DFT results

At the r²SCAN level, HfO (P-62m) shows an E_f of -2.8 eV/atom.
At the r²SCAN+U level, Cu₂SiO₄ (P4₂/mcm) shows a largest atomic magnetic moment of 0.68 μ_B, a saturation magnetisation μ_0M_s of 0.00 T and a ferromagnetic stabilization energy relative to the lowest competing magnetic order of -13 meV per magnetic atom.
At the r²SCAN level, NiCuP (P-62m) shows a cell volume per atom of 12 Å3/atom.
At the r²SCAN level, HgAs₂S₄ (C2) shows a first-step O₂ uptake by mass of 10.0 %.
According to AFQMC on cohesion (with the RPA's size correction), rock-salt CaO (Fm-3m) has an AFQMC cohesive energy of 5.52 eV/atom and a correlation share of E_coh of 33 %. In the lab, it shows a cohesive energy of 257 kcal/mol.
According to r²SCAN+U, Tl₂NiGeO₅ (P2₁) has a largest atomic magnetic moment of 1.67 μ_B, a saturation magnetisation μ_0M_s of 0.00 T and a ferromagnetic stabilization energy relative to the lowest competing magnetic order of -5 meV per magnetic atom.
At the r²SCAN level, Mn₂GaGe (I4/mmm) shows a largest atomic magnetic moment of 3.39 μ_B, a saturation magnetisation μ_0M_s of 0.00 T, an absolute value of the spin polarization at E_F of 0.00 % and a ferromagnetic stabilization energy relative to the lowest competing magnetic order of -119 meV per magnetic atom.
At the the RPA on formation and cohesion (on r²SCAN's orbitals) level, Ti₂NiB₃ (Pmmm) shows a RPA cohesive energy of 5.91 eV/atom.